{"formula": "cesium rubidium selenide (CsRbSe)", "sg": "P4/nmm", "xc": "r2SCAN+rVV10", "net magnetization [μB per atom]": 0.00}
{"formula": "sodium indium selenide (NaInSe2)", "sg": "R-3m", "xc": "r2SCANh", "net magnetization [μB per atom]": 0.00}
{"formula": "ZnBeTe2", "sg": "I-42d", "xc": "DFT-HSE06", "net magnetization [μB per atom]": 0.00}
{"formula": "magnesium indium vanadium oxide (Mg3InV16O36)", "sg": "I4", "xc": "r2SCAN+U", "remark": "the magnetic order is undecided", "net magnetization [μB per atom]": 0.02}
{"formula": "olivine LiMgAsO4", "xc": "DFT-HSE06", "net magnetization [μB per atom]": 0.00}
{"formula": "lanthanum indium aluminum oxide (LaIn17Al6O36)", "sg": "P1", "xc": "DFT-r2SCAN", "net magnetization [μB per atom]": 0.00}
{"formula": "KTmBr4", "sg": "C2/c", "xc": "r2SCAN+rVV10", "remark": "4f moments left out", "net magnetization [μB per atom]": 0.00}
{"formula": "rhabdophane-type lanthanum(III) phosphate", "xc": "r2SCAN+rVV10", "net magnetization [μB per atom]": 0.00}
{"formula": "calcium orthosilicate", "sg": "Imma", "xc": "r2SCAN+rVV10", "net magnetization [μB per atom]": 0.00}
{"formula": "vanadium gallium carbide (V4GaC2)", "sg": "P63/mmc", "xc": "DFT-r2SCAN", "net magnetization [μB per atom]": 0.00}
{"formula": "Nb6Cr7 intermetallic", "sg": "R-3m", "xc": "DFT-r2SCAN", "remark": "the magnetic order is undecided", "net magnetization [μB per atom]": 0.02}
{"formula": "Cu3Au-type TiIr3", "xc": "DFT-r2SCAN", "net magnetization [μB per atom]": 0.00}
{"formula": "strontium silicofluoride", "sg": "R-3", "xc": "HSEsol", "net magnetization [μB per atom]": 0.00}
{"formula": "Cu2Au5In intermetallic", "sg": "I4/mmm", "xc": "DFT-r2SCAN", "net magnetization [μB per atom]": 0.00}
{"formula": "vanadium molybdenum carbide (V2Mo2C3)", "sg": "C2/m", "xc": "DFT-r2SCAN", "net magnetization [μB per atom]": 0.00}
{"formula": "NaCaLuF6", "sg": "Imm2", "xc": "DFT-r2SCAN", "net magnetization [μB per atom]": 0.00}